Calculated properties

orthorhombic Zr₃N₄ (space group Pnma, no. 62)
functional: HSE06, on the structure from r2SCAN+rVV10, of the electrons alone, at long wavelengths
HSE06 refractive index: 2.954
HSE06-calculated refractive-index anisotropy Δn: 0.131
lab value: Zr3N4 (phase not stated): refractive index = 3.2

hexagonal Al₃Ti₄(213̄1) slab (space group P6/mmm, no. 191)
functional: r²SCAN
vacuum work function: 4.1 eV